Computed values

r²SCAN gives the (O_N–C_B) defect complex in cubic boron nitride (charge +1, C3v symmetry) an average distance between the defect C atom and 3 neighboring N atoms of 1.449 angstrom, an average distance between the defect O atom and 3 neighboring B atoms of 1.534 angstrom and a net μ_spin of 1 μ_B.